With DFT-PBEsol, we obtain for calcium magnesium mercury oxide (Ca2MgHg3O6) (space group #12) a formation enthalpy of -1.72 eV/atom.
Calculations on a neutral Nb vacancy in TaNbCu2Al2 (space group Amm2) (36-atom cell, from the pure elements) with DFT-HSE06 (remark: doubtful: it includes the strain energy of another functional's geometry) yield a formation energy of 3.18 eV.
Calculations on AuCsSe2S (space group #15) with optB88-vdW yield a computed smallest direct gap of 1.691 eV.
Calculations on the (100) surface of WPt5 (space group Cmmm) (7.8 Å film) with DFT-HSE06 yield a work function of 5.37 eV.
With r2SCAN+D3(BJ)-ATM, we obtain for a substitutional lithium impurity at the copper site in 3R-CuLaO2 (1 of 8 replaced) a substitution energy of -1.85 eV.
Calculations on the (110) surface of cubic Rb3Bi (space group Fm-3m) (9.5 Å film) with DFT-HSE06 yield an average nearest-neighbor distance of 3.742 Å, a film thickness (nucleus to nucleus) of 7.293 Å and a smallest interatomic separation of 3.630 Å.
With DFT-HSE06, we obtain for a neutral zinc antisite on the magnesium site (4-fold site) in magnesium zinc tin oxide (Mg3ZnSn2O8) (space group #44) (supercell of 28 atoms) an average outward displacement of the defect's nearest neighbors of 0.003 Å and a largest displacement of a host atom of 0.009 Å.
With DFT-r2SCAN, we obtain for rhodium aluminum germanide (RhAl6Ge2) (space group #157) a unit-cell edge length a of 6.716 Å and a lattice constant c of 3.775 Å.
With DFT-HSE06, we obtain for a substitutional phosphorus impurity at the carbon site (next to 6 Ta) in zirconium tantalum molybdenum carbide (Zr2Ta2MoC5) (space group #12) (1 of 15 replaced) a density of states within about 0.4 eV of the Fermi energy of 0.178 states/eV per atom.
Calculations on a substitutional silicon impurity at the carbon site (site 1 of 2) in Nb4Ta3C2N5 (space group #156) (16.7% Si-doped) with DFT-HSE06 yield a density of states within about 0.4 eV of the Fermi energy of 0.318 states/eV per atom.
With DFT-r2SCAN, we obtain for the neutral silicon vacancy (site 4 of 10) in Sn3GeSi10 (space group #160) (supercell of 42 atoms) (remark: doubtful: a label or description may not fit the structure that was computed) an average outward displacement of the defect's nearest neighbors of -0.548 Å.
With BEEF-vdW, we obtain for a substitutional germanium impurity at the aluminum site (2-fold site) in Rh-Al compound RhAl3 (space group #136) (1 of 24 replaced) a density of states within about 0.4 eV of the Fermi energy of 0.234 states/eV per atom.
Calculations on the neutral tellurium vacancy (site 2 of 5) in Zn8SeTe7 (space group #8) (32-atom supercell, elemental reference states) with WC (remark: doubtful: it includes the strain energy of another functional's geometry) yield a formation energy of 3.12 eV.
Calculations on hafnium palladium bismuth antimonide (Hf3Pd3Bi2Sb) (space group #174) with DFT-r2SCAN (remark: doubtful: the cell and its end members may not have kept one structure) yield an excess enthalpy over a mechanical mixture of P-62m HfPdSb and P-62m HfPdBi of -15.02 meV per atom.
With DFT-HSE06, we obtain for Ba2SiTe4 (space group #11) a volume per atom of 38.0 Å³ per atom.
With DFT-HSE06, we obtain for the (100) face of perovskite RuYO3 (thickness t = 11.6 Å) an ionization energy of 5.07 eV.